m-ZrO$_2$, (Si$_{Zr}$–Ti$_{Zr}$) defect complex, charge -1, spin 1/2, about C1 symmetry, nucleus: Zr with 7 O at 2.07 to 2.25 Å, 3.37 Å from the atom with the most spin by HSE06 hybrid DFT -> net spin within the atom's Voronoi cell 0.002 electrons, N$_d$↑ − N$_d$↓ in the atom's PAW sphere 0.001 electrons
hydroxylated anatase TiO2(001), with 4.7 terminal OH per nm², C atom (bonded to N and 2 C; C-N 1.37 Å, C-C 1.40 to 1.41 Å) of intact adsorbed benzotriazole, coverage 0.78 per nm² by HSE06 ΔSCF on r2SCAN+rVV10 geometries (remark: its lab check passed, but had no case like this; the real surface's full reconstruction is left out) -> C 1s core-level binding energy (CLBE, from the surface's pre-adsorption vacuum level, aligned to one measured peak) 291.35 eV
GaN, (B$_{Ga}$–Sn$_{Ga}$) defect complex, charge +1, atom: N with 1 B at 1.69 Å, 2 Ga at 2.02 to 2.03 Å and 1 Sn at 2.08 Å, 1.7 Å from the defect by r2SCAN ΔSCF (remark: such values missed their lab check) -> N 1s binding energy shift with respect to the pristine bulk 0.88 eV, initial-state N 1s binding-energy shift with respect to the pristine crystal 1.01 eV, final-state contribution to the N 1s core-level shift relative to the perfect crystal -0.13 eV
HfO$_2$(001) (monoclinic, clean surface), F atom (bonded to B, and to Hf of the surface; F-B 1.45 Å, F-surface Hf 2.29 Å) of intact adsorbed BF3, coverage 0.95 per nm² by HSE06 ΔSCF on r2SCAN+rVV10 geometries (remark: not checked against measurements; the surface is metastable, as it has a lower form; partly dissociated, with a bond stretched by over 18%; at best metastable, as a reacted form is lower; a bond of the surface opens) -> F 1s core-electron binding energy shift (ΔCEBE) relative to F bound to B in an isolated BF$_3$ molecule -2.66 eV
bare Ru(0001), band of the rock of CH3 bonded to three Ru (2 modes per cell) at the reacting site before the step Me* → CH2* + H* (earlier: Me is adsorbed alone), 1.0 nm² cell by DFT (PBEsol) (remark: such values missed their lab check in r2SCAN+rVV10) -> harmonic freq. (intensity-weighted avg.) 427 1/cm
Al$_{0.75}$Sc$_{0.25}$N:Ti,C (layered hexagonal, planarity enforced, Ti = 8.33% of cations, C = 8.33% of anions), stress-free, one quasi-random Al32Sc12Ti4C4N44 cell by r2SCAN+rVV10 -> average Bader charge per Al atom 2.51 e, average Bader charge per Ti atom 1.98 e, average Bader charge per Sc atom 1.87 e, average Bader charge per N atom -2.28 e, average Bader charge per C atom -2.53 e
AgCl(100) slab, reaction Ag* + Cl* + Hhfac(g) → Ag(hfac)* + HCl(g) at a top Ag atom (originally bonded to 4 Cl), 1.81 nm² cell by r2SCAN+rVV10 (remark: not checked against measurements; includes a rearrangement of the surface; the whole slab distorted, so it may not be the real surface) -> ligand uptake energy (negative = exothermic) 0.73 eV
aqueous cleavage of the Si-H bond of Si(OH)-H on an edge of a ten-atom cage cut from silicon and capped with H, as on a (100) face (a cluster model of silicon) by water (helped by NH3), 3 further explicit waters, etchant at 1 mol/L, associative path by r2SCAN-D4/SMD//B3LYP-D4 (remark: this method missed its lab check; the change with temperature is unreliable; rough, as its top isn't a saddle) -> lg(k/s⁻¹) per bond from Eyring theory at 80 °C and c(etchant) = 1 mol/L 1.0
a-In–Ga–Zn–O with cation ratio In:Ga:Zn = 1:3:2, O atom (neighbours Ga at 1.87 Å (which has 4 O), Ga at 1.89 Å (4 O), Zn at 2.10 Å (4 O); 2.52 Å from the defect) at an O vacancy with one H 3.9 Å away (charge -1; as H on metal; the missing O was bonded to 2 Ga and 1 Zn; the metals nearest to the vacant site are Zn at 1.2 Å, Ga at 1.8 Å, Ga at 2.2 Å, Zn at 3.1 Å and Zn at 3.6 Å) by HSE06 on r2SCAN geometries (remark: such values missed their lab check; a learned potential made the glass; metals trap two of the electrons, and in HSE06 such forms are almost never as stable as charge +1; includes a lasting rearrangement of the glass) -> ¹⁷O NMR quadrupolar coupling parameter C_Q 6.49 MHz, η$_Q$ 0.71
otherwise hydrogen-covered germanium (001)-(2×1) surface, reaction B2H6(g) → BH3* + BH3(g) (dissociative adsorption; one BH3 stays on the Ga atom) at the two atoms of one dimer (bare Ge and bare Ga), 2.56 nm² cell by r2SCAN+rVV10 -> zero-point correction to E$_{ads}$ before reaction 0.03 eV, zero-point correction to ΔE$_{rxn}$, from the separated reactants to the separated products -0.20 eV
β-Si$_3$N$_4$(0001) passivated by 6.0 NH$_2$ and 6.0 NH per nm², etch step (*N)2(*NH)Si(NH2) + HF(g) + MeOH(g) → (*N)2(*NH)SiF + CH3OH(g) + NH3(g) (HF replacing NH2, with MeOH as the proton's relay), 1.50 nm² cell by RPBE//r2SCAN+rVV10 (remark: r2SCAN+rVV10 missed its lab check on barriers; other bonds change too) -> activation energy from the adsorbed state 1.37 eV
α-cristobalite SiO2(101) with 4.9 single silanols per nm², band of the antisymmetric C-H stretch of CH3 bonded to N (the lower in wavenumber of 2 such; 4 modes per cell) at the reacting site after the step O-SiMe3* + SiH(NMe2)3 → O-SiH(NMe2)2* + SiMe3(NMe2) (earlier: SiMe3(NMe2) binds at O-H and loses NMe2 as HNMe2), 1.6 nm² cell by r2SCAN+rVV10 (remark: such values missed their lab check in r2SCAN+rVV10; the product may have lower forms) -> ν̃_harm of the band's lowest-wavenumber component 3004 1/cm, upper end of the band's harmonic frequency range 3047 1/cm, harmonic vibrational wavenumber for light polarised along the surface normal 3008 1/cm, IR frequency in the harmonic approximation, with the E-field along the surface 3025 1/cm